First-principles data

According to phonons alone in r²SCAN, at 300 K, hexagonal PbRh₃Sn₂ in P-62m has a r2SCAN electron mean free path at room temperature of 19.9 nm.

At the phonons alone in r²SCAN, at 300 K level, hexagonal B₆Hf₂Th in P6/mmm shows a r2SCAN electron mean free path at room temperature of 38.5 nm.

According to phonons alone in r²SCAN, at 300 K, tetragonal Ac₂LaSb₂Y in P-4m2 has a r2SCAN electron mean free path at room temperature of 2.0 nm.

At the phonons alone in r²SCAN, at 300 K level, orthorhombic Ca₂CuPd₂ in Immm shows a r2SCAN electron mean free path at room temperature of 22.1 nm.

According to phonons alone in r²SCAN, at 300 K, cubic lanthanum polonide in Fm-3m has a r2SCAN electron mean free path at room temperature of 3.7 nm.

At the phonons alone in r²SCAN, at 300 K level, tetragonal CaMg₂Pd₂ in I4/mmm shows a r2SCAN electron mean free path at room temperature of 22.8 nm.

According to phonons alone in r²SCAN, at 300 K, rock-salt ScAs in Fm-3m has a r2SCAN electron mean free path at room temperature of 30.2 nm.

At the phonons alone in r²SCAN, at 300 K level, hexagonal InPdTh in P-62m shows a r2SCAN electron mean free path at room temperature of 6.4 nm.

According to phonons alone in r²SCAN, at 300 K, Sc2CO in P4/mmm has a r2SCAN electron mean free path at room temperature of 24.4 nm.

According to phonons alone in r²SCAN, at 300 K, tetragonal AsKRh in P4/nmm has a r2SCAN electron mean free path at room temperature of 7.5 nm.

At the phonons alone in r²SCAN, at 300 K level, rhombohedral C₂Ta₃ in R-3m shows a r2SCAN electron mean free path at room temperature of 9.5 nm.

According to phonons alone in r²SCAN, at 300 K, tetragonal B₂ReTi₂ in P4/mbm has a r2SCAN electron mean free path at room temperature of 18.3 nm.